Simulation summary

PdIrCo4Pt2 (P2/c), 2 + 2 superlattice
functional: PBEsol
average distance from Ir to its 12 nearest neighbors: 2.617 Å
average distance from Pd to its 12 nearest neighbors: 2.631 Å